Computed values

SrHfAs2O8 (P-3m1) | TM | mean electron mass 0.46 electron masses
SrPbWO6 (strontium lead tungsten oxide) (P312) | TASK | mean electron mass 0.63 electron masses
PbMg4Se5 (lead magnesium selenide) (Imm2) | DFT-PBEsol | mean electron mass 0.67 electron masses
Ba2SrB2O6 (R-3m) | TASK | mean electron mass 0.63 electron masses
YHSeS (Pm) | vdW-DF3-opt1 | mean electron mass 1.03 electron masses
K3AgBr3I (Cm) | r2SCAN+SOC | mean electron mass 0.40 electron masses
Ag3HfF7 (Cm) | DFT-PBEsol | mean electron mass 0.66 electron masses
CdIn2S4 (cadmium indium sulfide) (I-4), keeping the CdGa2S4 lattice | DFT (LDA) | mean electron mass 0.14 electron masses [measured: unstrained CdIn2S4 (Fd-3m): electron mass 0.18 m_e]
KMgAgTe2 (potassium magnesium silver telluride) (I-4m2) | DFT (LDA) | mean electron mass 0.15 electron masses
CsNaMgO2 (cesium sodium magnesium oxide) (C2/c) | DFT-r2SCAN | mean electron mass 0.35 electron masses
Cs2AgTlCl2F4 (I4/mmm) | DFT (LDA) | mean electron mass 0.55 electron masses
Li2LaBiTe4 (lithium lanthanum bismuth telluride) (P2/m) | DFT-r2SCAN | mean electron mass 0.28 electron masses
ordered Ba0.5Sr0.5WO4 (I-4m2) | DFT-PBEsol | mean electron mass 1.08 electron masses
B6PAs3Sb2 (P3m1) | DFT-PBEsol | mean electron mass 0.35 electron masses
NaGaGeSe3S (P1) | DFT-PBEsol | mean electron mass 0.33 electron masses
AgCuCo2O4 (silver copper cobalt oxide) (P-6m2) | optB88-vdW | mean electron mass 0.57 electron masses